First-principles data

## ordered Ta₀.₁₂₅Nb₀.₈₇₅ (P4/mmm), on the lattice of TaW7
HSE06 results
lowest zone-centre optic mode frequency (negative when imaginary): 107.7 1/cm

## TaRhSn (F4̄3m)
RPA@r2SCAN results
enthalpy of formation: -0.5 eV atom⁻¹

## Mo2W5 (R-3m)
PET-OMAD-S (machine-learned potential) results
enthalpy of formation: 0.0 eV atom⁻¹

## Y₂SiSe (I4₁/amd)
r²SCAN results
enthalpy of formation: -1.5 eV atom⁻¹

## MoB₂ (molybdenum diboride) (P6₃/mmc)
HSE06 results
mean density of states in a window of roughly ±0.4 eV centred on E_F: 0.209 states/eV per atom
Voigt–Reuss–Hill shear modulus: 251.9 GPa
Hill Young's modulus E_H: 601.3 GPa
C11: 631.4 GPa
C12: 129.2 GPa
C13: 169.9 GPa
measured: MoB2 (phase not stated): Young's modulus 569 GPa

## Cs₂SN₂ (R3̄m)
MS-PBEl results
computed lowest direct band-gap energy E_dir: 1.401 eV

## TiVGe₄ (F222)
PET-OMAD-S (machine-learned potential) results
Voigt–Reuss–Hill shear modulus: 92.17 GPa
Hill Young's modulus E_H: 222.8 GPa
ν_H: 0.209
polycrystalline longitudinal sound velocity: 5.876 km s⁻¹
v_t (polycrystal): 3.565 km s⁻¹
elastic Debye temperature θ_D: 477.1 K

## ordered Hf₀.₂Zr₀.₈S₀.₆Se₁.₄ (P3m1)
HSE12s results
computed band gap E_g: 1.0 eV

## Rb₂CdF₄ (I4/mmm), +1.6% biaxial strain in the (001) plane
HSE06 results
computed lowest direct band-gap energy E_dir: 6.956 eV

## InGaAl2P4 (P3m1)
SCAN+rVV10 results
enthalpy of formation: -0.5 eV atom⁻¹

## NaAuBaTeSe (P2), -2.4% uniaxial strain along [010], other dimensions held
r²SCAN results
static ε_r: 11

## ordered In₀.₂₅Ga₀.₇₅Sb₀.₅As₀.₅ (Pm)
MACE-MPA-0+D3(BJ) (machine-learned potential) results
enthalpy of formation: -0.2 eV atom⁻¹